Calculated properties

## tetragonal Pt-Pd-Zn compound Pt<sub>9</sub>Pd<sub>2</sub>Zn (space group P4/mmm), neutral Pt vacancy (V<sub>Pt</sub>) (site 3 of 4), 48 atoms per supercell, pure elements as reference
DFT (PBEsol) results
formation energy: 1.45 eV

## cubic magnesium yttrium carbide (MgY<sub>3</sub>C) (space group Pm-3m), neutral Mg vacancy (V<sub>Mg</sub>), 40 atoms per supercell, pure elements as reference
r2SCAN+SOC results
formation energy: 1.50 eV

## orthorhombic barium germanide (Ba<sub>3</sub>Ge<sub>4</sub>) (space group Cmmm), neutral Ge self-interstitial (Ge<sub>i</sub>), 28-atom host supercell, Ba-rich regime
r2SCAN meta-GGA results
remark: doubtful: it includes the strain energy of another functional's geometry
formation energy: 2.31 eV

## In5As3S3 (space group Pm), neutral In vacancy (next to 3 As and 1 S), 33-atom cell, from the pure elements
PET-OMat-S+D3(BJ) (machine-learned potential) results
formation energy: 2.99 eV